| formula | symmetry | case | functional | remark | result |
|---|---|---|---|---|---|
| amorphous Ga-Zn oxide (Ga:Zn = 1:5) | - | H atom (of a hydroxyl; nearest O at 0.983 and 2.12 Å; its O has Ga at 1.86 Å (which has 4 O), Zn at 2.05 Å (4 O)) at interstitial H (charge -1; as a hydroxyl; nearest metals Ga at 2.4 Å, Zn at 2.4 Å, Zn at 2.8 Å, Zn at 3.0 Å and Zn at 3.1 Å) | HSE06 on r2SCAN geometries | such values missed their lab check, which had only other elements; a learned potential made the glass; metals trap two of the electrons, and in HSE06 such forms are almost never as stable as charge +1; includes a lasting rearrangement of the glass | quadrupole coupling C_Q of ²H 0.245 MHz; field-gradient asymmetry η 0.04 |
| RuCp2 adsorbed on Si(111), with one OH on each top Si atom | - | coverage 0.87 × 10¹⁴ cm⁻², molecular state | HSE06-D3//r2SCAN+rVV10 | not checked against measurements; an idealized termination | adsorption energy (negative if bound) -0.60 eV |
| free-standing defect-free H-phase WSe2 monolayer with one Pt adatom, at 6% biaxial tensile strain | - | - | HSE06+rVV10 on r2SCAN+rVV10 geometries | not checked against measurements | barrier to pass through the sheet from its deepest site 1.69 eV |
| Si_Hf at the 180° domain wall on (010) in polar orthorhombic Hf0.5Zr0.5O2 (space group Pca2_1) | - | same tetragonal pattern either side, aligned polar layers, cations layer-ordered with planes alternating along c, biaxial strain of -1% across the polar axis, charge state 0, defect position (0, 0, 0) relative to the non-polar parent cell, one defect per 53 Å² of wall | HSE06 on r2SCAN+rVV10 geometries | not checked against measurements | size of its energy difference between the two domains 0.000 eV |
| wurtzite ZnO | P63mc | Cu on Zn's site next to a vacancy of Zn, net spin 4 μB at charge +1 and 3 μB at charge 0 | HISS | the spin is unsure; such values missed their lab check | relaxation energy (charge +1, from the geometry of charge 0) 0.91 eV; Huang Rhys factor (charge +1, from the geometry of charge 0) 31; effective phonon energy (charge +1, along the +1/0 configuration coordinate) 25 meV; relaxation energy (charge 0, from the geometry of charge +1) 1.07 eV; Huang Rhys factor (charge 0, from the geometry of charge +1) 31; effective phonon energy (charge 0, along the +1/0 configuration coordinate) 30 meV |
| near-interface Ga dangling bond backed by three N, SiO2 on the polar faces of Al0.25Ga0.75N | - | 0.6 Å into the Al0.25Ga0.75N from interface 1, the metal face, (0001), of Al0.25Ga0.75N against SiO2, total charge 0, reaction: among the atoms of Ga-H + HCl, a step that breaks Ga-O, Ga-H and Cl-H and forms Al-Cl and H-H | r2SCAN+rVV10 | one path at one site in one model; an end point may not be fully relaxed; may include a change elsewhere in the stack; not checked against measurements | energy of the initial state relative to the neutral passivated site alone and HCl in the gas 0.35 eV |
| ditantalum silicide | #140 | free-standing (110) nanofilm (thickness 0.73 nm), 7-atomic-layer slab, both surfaces Ta-terminated, unrelaxed spacing of 0.75 Å to the subsurface Si layer, T = 300 K, transport along [1-1-1] | DFT-r2SCAN | not checked against measurements | ballistic conductance per width 5.35 G₀/nm; ballistic conductance per cross-sectional area 0.570 ×10¹⁵ S/m²; ratio to the bulk's ballistic conductance per area 1.25; ratio to the bulk's conductivity (at the same constant relaxation time) 1.29 |
| Si42C10O64 model of amorphous silicon oxycarbide containing 9 at.% carbon and no hydrogen | - | reaction Si-C + CH3OH → Si-OCH3 + H-C of one molecule with one Si-C bond, arithmetic mean across 3 typical bonds | r2SCAN+rVV10 | barely checked against measurements; the glass is a bond-switching model; probably about 0.2 eV too low, to judge by coupled cluster on molecules; at some sites it includes the molecule's move from another atom, where it may react more easily | activation barrier (from the molecule's lowest state beside the bond) 3.42 eV |
| substrate-free single-layer h-BN | - | one impact of a neutral 5 eV F atom, normal impact, line of incidence missing the top B by 0.71 Å and the top N by 0.73 Å, substrate at 0 K, z measured downward from the highest host atom, z < 0 above | r2SCAN molecular dynamics | one trajectory, not a mean | kinetic energy of the projectile (at 1.2 fs) 5.46 eV; kinetic energy of the projectile (at 9.6 fs) 5.75 eV; kinetic energy of the projectile (at 17.8 fs) 5.63 eV; kinetic energy of the projectile (at 27.7 fs) 0.70 eV; kinetic energy of the projectile (at 33.8 fs) 0.15 eV; kinetic energy of the projectile (at 74.4 fs) 0.02 eV |
| Cl-doped cubic SrTiO3 (Pm-3m) with 4.17% of the O sites substituted (2.1×10²¹ cm⁻³) | - | neutral dopants in a periodic supercell, undoped r2SCAN lattice parameters, without SOC | TASK on r2SCAN geometries | the same calculation in HSE06 missed its lab check; forms that distort the whole host were lower | optical effective mass (undoped host with as many electrons in rigid bands) 0.803 m_e; unscreened plasma energy (undoped host with as many electrons in rigid bands) 1.90 eV |
| am-Ga2O3 | - | H atom (of a hydroxyl; nearest O at 0.970 and 2.10 Å; its O has Ga at 1.98 Å (which has 5 O), Ga at 2.01 Å (5 O)) at interstitial H (charge -1; as a hydroxyl; nearest metals Ga at 2.4 Å, Ga at 2.5 Å, Ga at 2.8 Å, Ga at 3.0 Å and Ga at 3.0 Å) | HSE06 on r2SCAN geometries | such values missed their lab check, which had only other elements; a learned potential made the glass; metals trap two of the electrons; includes a lasting rearrangement of the glass | quadrupole coupling C_Q of ²H 0.281 MHz; field-gradient asymmetry η 0.07 |
| hydroxylated (101) face of α-cristobalite SiO2 with 4.9 OH nm⁻² present as single silanols | - | band of the bend of OH bonded to Si (mixed with the Si-O stretch of OH bonded to Si; the 3rd highest in wavenumber of 3 such; 2 modes per cell) at the reacting site before the step Sn-O-H* + HfCl4 → Sn-O-HfCl3* + HCl (earlier: SnCl4 binds at O-H and loses Cl as HCl, then H2O replaces the grafted group's Cl with OH, releasing HCl (three times)), 1.6 nm² per periodic cell | rev-vdW-DF2 | not checked against measurements | infrared intensity (per cell, field normal to the surface) 2.8 km/mol |
| am-InGaZnO4 | - | O atom (bonded to 1 In, 1 Ga and 3 Zn; 2.65 Å from the defect) at an O vacancy holding one H (charge -1; as H on metal; the missing O was bonded to 1 Ga and 3 Zn; nearest metals Zn at 1.6 Å, Zn at 1.8 Å, Ga at 1.9 Å, Zn at 2.0 Å and In at 3.4 Å) | DFT-r2SCAN | such values missed their lab check; a learned potential made the glass; metals trap two of the electrons, and in HSE06 such forms are almost never as stable as charge +1 | quadrupole coupling C_Q of ¹⁷O -2.27 MHz; field-gradient asymmetry η 0.80 |
| O interstitial defect in the vicinity of the orthorhombic HfO2(100)/a-SiO2 interface | - | 0.5 Å inside amorphous SiO2 from interface 1, 1×Hf + 1×O bonding in charge state +1, 1×Hf + 1×Si in charge state -2 | DFT-r2SCAN | one site in one model; shallow levels aren't counted | stable charge with the Fermi level at the VBM of orthorhombic HfO2 1 e; stable charge with the Fermi level at the CBM of orthorhombic HfO2 -2 e |
| surface step AlH(CH3)2(ads) → AlH(CH3)(ads) + CH3(ads) on Al/Ir-terminated IrAl(110) with a preadsorbed CH3 coverage of 7.8 nm⁻² | - | slab cell with a surface area of 1.02 nm² | harmonic transition-state theory on rev-vdW-DF2 | this method missed its lab check on clean surfaces' barriers; an adsorbed state may be short-lived; the saddle has no imaginary mode on a rigid slab; the surface itself rearranges; the layer rearranges into a higher form than its reference, and a lower one may exist | log10 of the forward rate constant in s⁻¹ (200 °C) -7.9; log10 of the forward rate constant in s⁻¹ (300 °C) -4.7; log10 of the forward rate constant in s⁻¹ (400 °C) -2.5 |
| 2H-MoS2 (P63/mmc) with N on 2.08% of the S sites (7.7×10²⁰ cm⁻³) | - | bulk layered crystal, periodic array of neutral dopants, at the undoped r2SCAN+rVV10 lattice, no spin-orbit coupling | LAK on r2SCAN+rVV10 geometries | not checked against measurements | Fermi level below the valence band edge (undoped host with as many holes in rigid bands) 0.386 eV; density of states at the Fermi level (undoped host with as many holes in rigid bands) 3.3e+21 per eV per cm³ |